Calculated properties

Ti4SnC2P (P-6m2), W substitutional on Ti (site 2 of 2), 1 of 16 replaced | r²SCAN | density of states N(E) averaged over approximately E_F ± 0.4 eV: 0.361 states/eV per atom
MgZr3N (Pmmm), neutral O interstitial defect, 30-atom supercell | EV93 | density of states N(E) averaged over approximately E_F ± 0.4 eV: 0.614 states/eV per atom